Simulation summary

1. tetragonal CuPt4Y2P3 in #115: r2SCAN orbital-resolved DOS at E_F for Y 4d (eV⁻¹ per Y atom) 0.60, orbital-resolved DOS at E_F for Pt 5d (eV⁻¹ per Pt atom) 0.33, orbital-resolved DOS at E_F for Cu 3d (eV⁻¹ per Cu atom) 0.15, orbital-resolved DOS at E_F for P 3p (eV⁻¹ per P atom) 0.31
2. orthorhombic Mo5W6Nb in #71: r2SCAN orbital-resolved DOS at E_F for Nb 4d (eV⁻¹ per Nb atom) 0.32, orbital-resolved DOS at E_F for W 5d (eV⁻¹ per W atom) 0.30, orbital-resolved DOS at E_F for Mo 4d (eV⁻¹ per Mo atom) 0.41
3. V2W2Al in C2/m: r2SCAN orbital-resolved DOS at E_F for V 3d (eV⁻¹ per V atom) 0.91, orbital-resolved DOS at E_F for W 5d (eV⁻¹ per W atom) 0.30, orbital-resolved DOS at E_F for Al 3p (eV⁻¹ per Al atom) 0.13
4. monoclinic Zn3CaSi2 in #12: r2SCAN orbital-resolved DOS at E_F for Ca 3d (eV⁻¹ per Ca atom) 0.23, orbital-resolved DOS at E_F for Zn 3d (eV⁻¹ per Zn atom) 0.008, orbital-resolved DOS at E_F for Si 3p (eV⁻¹ per Si atom) 0.18
5. tetragonal GaIn4Mg4 in #139: r2SCAN orbital-resolved DOS at E_F for In 5s (eV⁻¹ per In atom) 0.12, orbital-resolved DOS at E_F for In 5p (eV⁻¹ per In atom) 0.37, orbital-resolved DOS at E_F for Ga 4s (eV⁻¹ per Ga atom) 0.081, orbital-resolved DOS at E_F for Ga 4p (eV⁻¹ per Ga atom) 0.40
6. rhombohedral Y8As3TeSe4 in #166: r2SCAN+rVV10 orbital-resolved DOS at E_F for Y 4d (eV⁻¹ per Y atom) 0.50, orbital-resolved DOS at E_F for As 4s (eV⁻¹ per As atom) 0.003, orbital-resolved DOS at E_F for As 4p (eV⁻¹ per As atom) 0.054, orbital-resolved DOS at E_F for Te 5s (eV⁻¹ per Te atom) 0.001, orbital-resolved DOS at E_F for Te 5p (eV⁻¹ per Te atom) 0.075, orbital-resolved DOS at E_F for Se 4p (eV⁻¹ per Se atom) 0.056
7. tetragonal PtPd2W in #99: r2SCAN orbital-resolved DOS at E_F for W 5d (eV⁻¹ per W atom) 0.95, orbital-resolved DOS at E_F for Pd 4d (eV⁻¹ per Pd atom) 0.58, orbital-resolved DOS at E_F for Pt 5d (eV⁻¹ per Pt atom) 0.63
8. tetragonal InRuY2 in #123: r2SCAN orbital-resolved DOS at E_F for Y 4d (eV⁻¹ per Y atom) 0.36, orbital-resolved DOS at E_F for Ru 4d (eV⁻¹ per Ru atom) 0.32, orbital-resolved DOS at E_F for In 5s (eV⁻¹ per In atom) 0.019, orbital-resolved DOS at E_F for In 5p (eV⁻¹ per In atom) 0.40